| Compound | Case | Functional | Remark | Result |
|---|---|---|---|---|
| otherwise H-covered Si0.25Ge0.75(001)-2×1 | band of the antisymmetric deformation of GeH3 bonded to Si (4 modes per cell) at the reacting site after the step Ge2H6(g) → GeH3* + GeH3* (at the two atoms of one dimer (bare Si and bare Si)), 2.5 nm² cell | PBEsol | not checked against measurements; the product may have lower forms; rough, from few k-points | infrared intensity (per cell, summed over both in-plane directions) 240 km/mol |
| N-doped Pca2₁ ZrO2 with N substituting on 3.12% of the anion sublattice and compensating O vacancies on 1.56% of O sites | no applied stress or strain, modeled with a Zr32O61N2 cell | r2SCAN+rVV10 | not checked against measurements | lattice constant a 5.266 Å; lattice constant b 5.064 Å; lattice constant c 5.102 Å |
| pristine Co(0001) | surface Co atom (bonded to 9 Co, and to Cl of the adsorbate; 0.1 Å above the adsorbate-free surface's top heavy atom; one of 6 alike) beside intact adsorbed MoCl5, surface coverage 1.19 nm⁻² | RPBE ΔSCF on r2SCAN+rVV10 geometries | its lab check passed, but had no case like this; its calibration, in a metal, may not carry over; at best metastable, as a reacted form is lower; about the mean of a spin-split line | core-level Co 2p3/2 binding energy (from the Fermi level, calibrated to one measured line) 778.05 eV |
| head-to-tail 90° (101) domain wall in tetragonal PbTiO3 containing a substitutional Sn_Ti defect | q = 0, defect at (x, y, z) = (0.5, 0.5, 0.5) in the nonpolar parent cell, 1 defect/89 Å² of DW | r2SCAN+rVV10 | - | shortest bond of Sn (at its best place at the wall) 2.01 Å; Bader charge of Sn (at its best place at the wall) 2.60 e; shortest bond of Sn (in its preferred domain) 1.99 Å; Bader charge of Sn (in its preferred domain) 2.58 e |